Simulation summary

Compound, Symmetry, System, Method, Remark, Result, observed
Bi2Ga3Au3, Pmm2, -, DFT-PBE, -, calculated electronic band gap 0.00 eV, -
ZrMoN2, P-6m2, "+2% biaxial strain in the (10-10) plane, other dimensions held", r2SCAN+rVV10, doubtful, Fermi velocity averaged over the Fermi surface 2.408 10⁵ m/s, -
Co3CrSi4, R3, -, DFT-PBEsol, -, net magnetization 0.08 Bohr magnetons per atom, -
Ni2CaSe4, Fd-3m, -, DFT-PBEsol, doubtful: it includes the strain energy of another functional's geometry, E_f -0.47 eV atom⁻¹, -
fcc Co, -, +1% strain applied along the [111] axis, MEAM (force field), -, strain energy 0.945 meV per atom; stress along the uniaxial loading direction (positive for tension) 2.732 GPa, -
cinnabar-type HgSe, -, "(10-10) biaxial strain, ε = +4.5%", DFT-PBEsol, -, strain energy 13.30 meV per atom; mean in-plane stress (negative in compression) 1.621 GPa, -
Zn2SiO4, I-42d, +6.75% shear strain between [110] and [001], GLLB-SC, -, calculated electronic band gap 4.92 eV, "unstrained Zn2SiO4 (willemite, R-3): band gap = 5.4 eV"
FeAgF4, P21/c, -, PBE+U, -, E_f -2.19 eV atom⁻¹, -
Al2GaInSb4, P1, ordered Cm structure with 54% unlike-atom pairs, DFT-PBEsol, doubtful: it includes the strain energy of another functional's geometry, "E − E(Cm order, 46% unlike pairs) 1.058 meV per atom", -
RbC8, P6/mmm, -, DFT-PBE, -, cell volume per atom 13.6 Å3/atom, -
GeSi3C3Sn, Cm, +0.75% biaxial strain in the (001) plane, DFT-r2SCAN, -, a-axis lattice constant 12.82 Å; lattice constant b 3.381 Å; c-axis length 5.916 Å; volumetric mass density 4.556 g/cm³; mean nearest-neighbour distance 1.981 Å; d_min(Si–first shell) 1.886 Å, -
Mg3Zn5O8, P3m1, +4.5% shear strain between [11-20] and [0001], GLLB-SC, -, calculated electronic band gap 3.21 eV, -